DFT results

## CaIrF6 (space group C2/m)
r²SCAN+rVV10 results
principal component of the electric field gradient at the calcium site: 3.46 ×10²¹ V/m²
(V_xx − V_yy)/V_zz at the Ca site: 0.92
Ca NQCC (absolute value): 3.41 MHz
Ca NQR frequency ν_NQR (highest line): 0.664 MHz

## Cu2Y2Ca (space group P4/mbm, tetragonal)
DFT (r2SCAN) results
4d orbital population per Y atom (occupied states): 2.3
E_F-referenced center of mass of the occupied Y 4d partial DOS: -1.61 eV
3d orbital population per Cu atom (occupied states): 9.7
E_F-referenced center of mass of the occupied Cu 3d partial DOS: -3.25 eV

## InAu4Ca2Ge3 (space group P-4m2, tetragonal)
DFT (r2SCAN) results
N_3d(E_F) of Ca in states/(eV·Ca atom): 0.29
N_5d(E_F) of Au in states/(eV·Au atom): 0.12
N_5s(E_F) of In in states/(eV·In atom): 0.094
N_5p(E_F) of In in states/(eV·In atom): 0.36
N_4s(E_F) of Ge in states/(eV·Ge atom): 0.050
N_4p(E_F) of Ge in states/(eV·Ge atom): 0.49

## Y4CTe2Se (space group P2/m, monoclinic)
DFT (r2SCAN) results
mean Bader basin volume V_Bader of Y: 16.1 Å3
mean Bader basin volume V_Bader of C: 23.6 Å3
mean Bader basin volume V_Bader of Te: 39.2 Å3
mean Bader basin volume V_Bader of Se: 31.1 Å3

## GdAgO2 (space group P63/mmc)
DFT (r2SCAN) results
V/N: 17 A^3/atom

## NiCoY (space group P-6m2, hexagonal)
DFT (r2SCAN) results
N_4d(E_F) of Y in states/(eV·Y atom): 0.18
N_3d(E_F) of Co in states/(eV·Co atom): 0.24
N_3d(E_F) of Ni in states/(eV·Ni atom): 0.16

## PtIrSr2N (space group P4/mmm, tetragonal)
DFT (r2SCAN) results
N_4d(E_F) of Sr in states/(eV·Sr atom): 0.080
N_5d(E_F) of Ir in states/(eV·Ir atom): 0.40
N_5d(E_F) of Pt in states/(eV·Pt atom): 0.11
N_2p(E_F) of N in states/(eV·N atom): 0.21

## UBaTl2Cl8 (space group Pmmm, orthorhombic)
r²SCAN+rVV10 results
magnetic moment on the uranium atom: 1.90 μ_B